Formula & Case & Functional & Remark & Lattice thermal conductivity at 300 K with defect scattering from the mass difference only [W/(m K)] & Lattice thermal conductivity at 300 K with defect scattering from force-constant changes only [W/(m K)] \\
\hline
diamond (C) & Zn on a lattice site, charge state 0, 2 unpaired spins, defect concentration 1e20 cm⁻³ & HSE06 (partly with r2SCAN force constants) + T-matrix and Boltzmann transport & the same calculation in r2SCAN missed its lab check; leaves out scattering by the defect's spin or reorientation; rough, as its spin state depends on the k-points & 694 & 379 \\